Simulation summary

With DFT-HSE06, we obtain for monoclinic AlIn₄P₂Sb₃ (C2) an effective mass of electrons of 0.06 m₀.
Calculations on monoclinic Ag₂B₂S₂TeSe (C2) with SCAN+rVV10 yield an effective mass of electrons of 0.33 m₀.
Calculations on hexagonal xenon (Xe) (P6₃/mmc) with r²SCAN+D3(BJ) yield an effective mass of electrons of 0.40 m₀.
Calculations on C10H4N4S4 (P21/c) (at 6 GPa) with r²SCAN+D3(BJ) yield an effective mass of electrons of 2.14 m₀.